compound & symmetry & case & theory & result \\
\hline
C14H12N2O4 & P-1, no. 2 & -0.8% (001) biaxial strain & HSE06+D3 & longest distance from O to its first shell of neighbours 1.226 Å; strain normal to the (001) plane 1.503 % \\
Co1 Ta5 V4 & P4/mmm, no. 123 & keeping the Ta5Mn4Co lattice & r²SCAN & density of states within about 0.2 eV of the Fermi level 1.137 states/eV per atom \\
ErPtSb & F-43m & - & r2SCAN+SOC & density of states within about 0.4 eV of the Fermi level 1.260 states/eV per atom; largest spin moment on one atom 2.793 μB; largest orbital moment on one atom, in size 1.043 μB \\
Ta3NbRu4 & I4/mmm & -0.8% uniaxial strain along [110] & PET-MAD-S 1.6 (machine-learned potential) & energy relative to the unstrained cell 0.673 meV/atom; uniaxial stress, positive in tension -1.733 GPa \\
ScZr4TiSi4 & P4/m & - & r2SCAN+SOC & formation energy -0.89 eV per atom \\
RuCo2Ni & Cm & at 8 GPa & GGA-PBEsol & volume 10.8 Å³ per atom \\
O1 Pt1 Te1 & P4/mmm, no. 123 & - & PET-OMat-S (machine-learned potential) & shear modulus (Hill average) 37.73 GPa; Young's modulus (Hill average) 102.7 GPa; highest zone-centre vibration of the computed cell 301.2 cm⁻¹; Poisson's ratio (Hill average) 0.362; longitudinal speed of sound in a polycrystal 4.051 km/s; transverse speed of sound in a polycrystal 1.886 km/s \\
C14H24Si2 & C2/m, no. 12 & - & PBEsol0 & computed band gap 6.45 eV \\
N2 Ti1 V1 & C2/m, no. 12 & +0.75% axial strain in the [001] direction & LAK & density of states within about 0.2 eV of the Fermi level 0.310 states/eV per atom \\
As2 Sb2 Ti1 Zr3 & P-6m2, no. 187 & - & GGA-PBEsol & formation energy -0.98 eV per atom \\
Ta3VC4 & Pm-3m & - & GGA-PBEsol & density of states within about 0.2 eV of the Fermi level 0.437 states/eV per atom \\
Ga3 N4 Y1 & Pmm2, no. 25 & - & r²SCAN & shear modulus (Hill average) 61.03 GPa; Young's modulus (Hill average) 162.7 GPa; Poisson's ratio (Hill average) 0.333; longitudinal speed of sound in a polycrystal 6.540 km/s; transverse speed of sound in a polycrystal 3.273 km/s \\